Calculations on subsurface interstitial S under the Ti(0001) surface (1.9 S atoms/nm², most stable site up to 2.15 Å deep) with rev-vdW-DF2 (remark: this method missed its lab check on pure metals; magnetic, but relaxed without spin) yield an E_abs (S reference: H₂S(g) − H₂(g), exothermic if < 0) of -2.16 eV and an energy with respect to surface-adsorbed S of 1.30 eV.
With DFT (r2SCAN), we obtain for silicon substituted on an Mo site at the coincidence interface of tetragonal MoSi₂(110) with ruthenium(0001) (interfacial area of 1.24 nm² per antisite, 7:19 surface-cell matching, rotated 4.2°, strains of 1.6% and 1.3% applied to Ru) (remark: not checked against measurements; an idealized interface, with no sites tried inside the Ru; a lower structure may exist; a lower, rearranged form isn't counted; the conductor would break within itself first) a ΔE_seg^s, bulk MoSi₂ substitutional site → MoSi₂ fracture surface, antisite atom (negative if segregation is favored) of -4.52 eV.
With RPBE//rev-vdW-DF2, we obtain for NO adsorbate on Rh(111) with a preadsorbed Me-amd density of 2.5 nm⁻² (1.57 nm² cell, Me-amd: N,N'-dimethylacetamidinate) (remark: the same calculation in rev-vdW-DF2 missed its lab check on clean surfaces) an E_ads (negative if bound) of -2.01 eV.
With DFT (PBEsol), we obtain for the band of the O-H stretch of hydrogen-bonded OH bonded to Hf and Si (one mode per cell) at the reacting site before the step O-HfCl3* + tBuOH → O-HfCl2(OtBu)* + HCl (earlier: HfCl4 binds at O-H and loses Cl as HCl) on α-cristobalite SiO2(101) with 4.9 single silanols per nm² (1.6 nm² cell) (remark: not checked against measurements; rough, from few k-points) a sum of the two in-plane components of the infrared intensity per cell of 920 km/mol.
With RPBE on r2SCAN geometries, we obtain for Fe migration by the interstitial mechanism in V2AlC (P63/mmc) (remark: not checked against measurements) a migration barrier within the (001) plane of 0.24 eV, an E_m (3D), upper bound of 4.26 eV and a dissolution energy of Fe at the rate-limiting saddle point (reference: bulk iron) of 3.05 eV.
Calculations on the gas-phase ligand exchange Ir(Me-amd)(CO)2 + SiH3N(CH3)2 → Ir(N(CH3)2)(CO)2 + SiH3N(C(CH3)(NCH3))(CH3) (Me-amd: N,N'-dimethylacetamidinate) with ωB97M-V//ωB97X-D3(BJ) (remark: not checked against measurements; a far lower saddle may exist) yield a 298 K enthalpy of the transition structure for elementary step 1 of 2 on the singlet PES relative to infinitely separated reactants of 20.3 kJ mol⁻¹.
With r2SCAN+rVV10, we obtain for fluorinated rutile GeO₂(110) (5.6 terminal F/nm², 5.6 bridging F/nm²) after replacement of 0.9 O/nm² with 2 F each (periodic surface cell, 1.07 nm² in area) (remark: a rebuilt layer, which a real surface needn't reach; sensitive to the slab's thickness) a ΔV_vac relative to the unmodified surface, referenced to the bulk-like potential in the slab interior of -0.24 eV.
With PBEsol with a finer k-mesh on r2SCAN+rVV10 geometries, we obtain for a shorted capacitor of tetragonal (P4mm) PbTiO₃ (001) on SrO-ended SrRuO₃(001) and under Ir(001) (N = 17 cation planes, TiO₂ termination, cubic-perovskite SrRuO₃ and fcc Ir strained into registry with the film, abrupt monodomain model, down-polarized) (remark: the same calculation in HSE06 missed its lab check; carriers spilled into the film in r2SCAN+rVV10, so barriers and fields reflect a pinned band edge, not the interface) an electron Schottky barrier height with polarization pointing away from the interface of 0.44 eV, an n-type SBH (polarization into the interface) of -0.28 eV, a depth of the valence-band maximum below the electrode Fermi level (P away from the interface) of 1.21 eV and an E_F − E_V at the interface that the polarisation points towards of 1.94 eV.